Computed values

compound, case, theory, work function [eV]
VO2, "film with its surfaces parallel to the (100) planes, thickness ≈ 11 Å, S substituted for the outermost O", LDA, 5.81